Simulation summary

1. Ta4Ni3 (space group P6/mmm): r2SCAN+rVV10 (remark: the magnetic order is undecided) net moment 0.0 μB/atom
2. AgPbBiTe3 (space group P3m1): r2SCAN+rVV10 net moment 0.0 μB/atom
3. GeSi26C27 (space group F-43m), (110) surface: r2SCAN (remark: may be polar) surface energy 3.2 J/m2
4. LaMo2O6 (space group P-31m): r2SCAN (remark: the magnetic order is undecided) largest atomic moment 0.88 μB, magnetisation 0.28 T, size of the spin polarisation at Fermi level 100 %, lead of parallel spins over the best other order 3 meV per magnetic atom
5. Ti4NH (space group P-3m1): r2SCAN energy of formation -0.8 eV/atom
6. Cu3PSe3S (space group Cm): HSE06 calculated band gap 1.1 eV
7. CeNi2Sn2 (space group P4/nmm): r2SCAN energy of formation -0.5 eV/atom
8. Rb2Pb2Se3 (space group C2/c): r2SCAN energy of formation -1.0 eV/atom
9. RbIrS2 (space group R-3m): DD-r2SCANH with spin-orbit coupling calculated band gap 2.4 eV
10. YReB4(211) (space group Pbam): r2SCAN+rVV10 work function 4.2 eV
11. ZrSn2O6 (space group P-31m): r2SCAN net moment 0.0 μB/atom
12. ZrAl2 (space group Cmmm): r2SCAN root-mean-square Fermi velocity 5.77 10⁵ m/s, plasma frequency along a 3.64 eV, plasma frequency along b 4.22 eV, plasma frequency along c 3.19 eV